DFT results

1. CaTa2O6 [P4/mmm], at the lattice parameters of SrTa2O6: r2SCAN meta-GGA (remark: without LO-TO splitting) maximum zone-center phonon frequency (no LO-TO splitting) 884 cm^-1